DFT results

1. InGa₃Al₂N₆ (space group Cm): r2SCAN+D4 calculated largest gap near EF 2.258 eV, calculated HOMO-LUMO energy gap ΔEHL 2.258 eV